Simulation summary

When AlVC2 (space group P6_3mc) is calculated with PET-OMat-S (machine-learned potential) (remark: without LO-TO splitting), the highest zone-center phonon frequency is 859 cm-1.
When InGaSeTe (space group R3m) is calculated with LDA (remark: without LO-TO splitting), the highest zone-center phonon frequency is 258 cm-1.
We ran PET-OMat-S (machine-learned potential) on AgTiGe (space group P-62m) (remark: without LO-TO splitting) and found that its highest zone-center phonon frequency is 226 cm-1.
We ran MACE-MPA-0 (machine-learned potential) on CoCuAl2 (space group P4/mmm) (remark: without LO-TO splitting) and found that its highest zone-center phonon frequency is 346 cm-1.
We ran PBEsol on Pb3S2Se (space group Immm) (remark: without LO-TO splitting) and found that its highest zone-center phonon frequency is 203 cm-1.
We ran PBEsol on Be3ZnO4 (space group Amm2) (remark: without LO-TO splitting) and found that its highest zone-center phonon frequency is 900 cm-1.
When NaAg2SbS4 (space group I-42m) is calculated with LDA (remark: without LO-TO splitting), the highest zone-center phonon frequency is 360 cm-1.
When Cu4OSe (space group P-43m) is calculated with r2SCAN+rVV10 (remark: without LO-TO splitting), the highest zone-center phonon frequency is 607 cm-1.
When FeCoPt2 (space group Pmmm) is calculated with PBEsol (remark: without LO-TO splitting), the highest zone-center phonon frequency is 238 cm-1.
When PtCdAl4 (space group R-3m) is calculated with PET-OMat-S (machine-learned potential) (remark: without LO-TO splitting), the highest zone-center phonon frequency is 280 cm-1.
When PtCu5 (space group Cmmm) is calculated with MEAM (force field) (remark: without LO-TO splitting), the highest zone-center phonon frequency is 209 cm-1.
When FeCo2Pt (space group Pmmm) is calculated with EAM (force field) (remark: without LO-TO splitting), the highest zone-center phonon frequency is 288 cm-1.
When Zn5S3SeTe (space group Imm2) is calculated with PET-MAD-S 1.6+D3(BJ) (machine-learned potential) (remark: without LO-TO splitting), the highest zone-center phonon frequency is 319 cm-1.
When ZrTiNb2N4 (space group C2/m) is calculated with PET-MAD-S 1.6 (machine-learned potential) (remark: without LO-TO splitting), the highest zone-center phonon frequency is 585 cm-1.
We ran rev-vdW-DF2 on hexagonal graphite (carbon) (remark: without LO-TO splitting) and found that its highest zone-center phonon frequency is 1572 cm-1. In experiments on it, the highest zone-centre phonon is 1588 cm⁻¹ (hexagonal graphite, 298 K, E1u mode, infrared-active, infrared reflectance).
We ran PET-OMAD-S (machine-learned potential) on Sc4AlN5 (space group Immm) (remark: without LO-TO splitting) and found that its highest zone-center phonon frequency is 696 cm-1.
When Zn2BVAs4 (space group I-4) is calculated with PET-OMAD-S (machine-learned potential) (remark: without LO-TO splitting), the highest zone-center phonon frequency is 569 cm-1.
When FeTi2P2Cl2 (space group Cm) is calculated with PET-OMat-S (machine-learned potential) (remark: without LO-TO splitting), the highest zone-center phonon frequency is 376 cm-1.
We ran PBE on Mg2CdZnO4 (space group R3m) (remark: without LO-TO splitting) and found that its highest zone-center phonon frequency is 572 cm-1.
When CuZnSe2 (space group R3m) is calculated with MACE-MPA-0 (machine-learned potential) (remark: without LO-TO splitting), the highest zone-center phonon frequency is 194 cm-1.
When Al4AsSb3 (space group Cm) is calculated with PBEsol (remark: without LO-TO splitting), the highest zone-center phonon frequency is 344 cm-1.
We ran PBE+D3(BJ) on MoSeTe (space group R3m) (remark: without LO-TO splitting) and found that its highest zone-center phonon frequency is 316 cm-1.
We ran MACE-MPA-0 (machine-learned potential) on IrCoGeSi (space group P2_1) (remark: without LO-TO splitting) and found that its highest zone-center phonon frequency is 366 cm-1.
We ran SevenNet-l3i5 (machine-learned potential) on Na3LiS4 (space group P-6m2) (remark: without LO-TO splitting) and found that its highest zone-center phonon frequency is 435 cm-1.